Computed values

Fe6Ge2Si (P-62m) by r²SCAN => vibrational Helmholtz energy A_vib at 50 K 40 meV per atom, vibrational Helmholtz energy A_vib at 100 K 38 meV per atom, vibrational Helmholtz energy A_vib at 200 K 23 meV per atom, vibrational Helmholtz energy A_vib at 298 K -1 meV per atom, vibrational Helmholtz energy A_vib at 600 K -117 meV per atom, vibrational Helmholtz energy A_vib at 1000 K -328 meV per atom
triclinic MnPF (P-1, no. 2) by r²SCAN => root-mean-square displacement of Mn along one axis at 298 K 0.109 Å, root-mean-square displacement of P along one axis at 298 K 0.105 Å, root-mean-square displacement of F along one axis at 298 K 0.121 Å